| formula | case | theory | remark | electron-impact ionization rate coefficient (Maxwellian electrons, kT = 2 eV) [m³/s] | electron-impact ionization rate coefficient (Maxwellian electrons, kT = 3 eV) [m³/s] | electron-impact ionization rate coefficient (Maxwellian electrons, kT = 5 eV) [m³/s] | electron-impact ionization rate coefficient (Maxwellian electrons, kT = 10 eV) [m³/s] |
|---|---|---|---|---|---|---|---|
| gaseous ReO(OH) | name: hydroxooxorhenium | binary-encounter-Bethe (BEB) theory on Hartree-Fock orbitals with an ωB97M-V threshold | not checked against measurements; Hartree-Fock's electronic state may differ from DFT's | 2.6e-16 | 1.8e-15 | 1.1e-14 | 5.4e-14 |
| gaseous N2F2 | name: difluorodiazene | binary-encounter-Bethe (BEB) theory on Hartree-Fock orbitals with an ωB97M-V threshold | not checked against measurements | 1.4e-17 | 2.1e-16 | 2.3e-15 | 1.8e-14 |